crystal, case, functional, remark, in-plane lateral strain [%]
ZrSnSe4, "2D sheet, uniaxial Δa/a_0 = -0.5%, with a the shortest lattice vector", DFT (PBEsol), -, 0.220
FeCrO4, "2D sheet, uniaxially strained in-plane by +3%, normal to a shortest lattice vector", DFT (PBEsol), -, -1.430
Mo3S4Te2, "sheet, -1.6% uniaxial strain along a shortest lattice vector", DFT (PBEsol), -, 0.337
WMoS4, "2D sheet, uniaxially strained in-plane by +1.5%, normal to a shortest lattice vector", DFT (PBEsol), -, -0.309
WReS4, "2D sheet, uniaxially strained in-plane by -1%, normal to a shortest lattice vector", DFT (LDA), -, 0.251
HfSnS2Se2, "sheet, +1.5% uniaxial strain along a shortest lattice vector", DFT (PBE), -, -0.430
In6Se5S, "2D sheet, uniaxial Δa/a_0 = +1%, with a the shortest lattice vector", DFT (r2SCAN), -, -0.294
B2PN, "sheet, -0.8% uniaxial strain along a shortest lattice vector", DFT (PBE), -, 0.197
Sn2NBr, "sheet, +0.8% uniaxial strain in its plane, at right angles to a shortest lattice vector", DFT (PBE), -, -0.198
HgZnCl4, "sheet, +1.5% uniaxial strain in its plane, at right angles to a shortest lattice vector", DFT (PBE), -, -1.829
CdPb5O6, "sheet, +1% uniaxial strain in its plane, at right angles to a shortest lattice vector", DFT (PBEsol), -, -0.793
BiSb5Se3Te6, "sheet, +0.75% uniaxial strain along a shortest lattice vector", DFT (PBEsol), -, -0.174
W2MoS3Se3, "2D sheet, uniaxially strained in-plane by +2.4%, normal to a shortest lattice vector", DFT (r2SCAN), -, -0.499
SnGeSb4Te8, "2D sheet, uniaxially strained in-plane by -0.8%, normal to a shortest lattice vector", DFT (PBE), -, 0.206
HfVSe4, "2D sheet, uniaxial Δa/a_0 = -0.5%, with a the shortest lattice vector", DFT (PBEsol), -, 0.085
MnFeSSe, "2D sheet, uniaxially strained in-plane by -1.2%, normal to a shortest lattice vector", DFT (PBEsol), doubtful, 0.207